Calculated properties

According to GGA-PBEsol, substitutional Cr on the Hg site in tiemannite (mercury selenide) (on 1 of 16 sublattice sites) has a total magnetic moment per cell of 3.926 Bohr magnetons and a maximum spin magnetic moment on a single atom of 3.234 Bohr magnetons.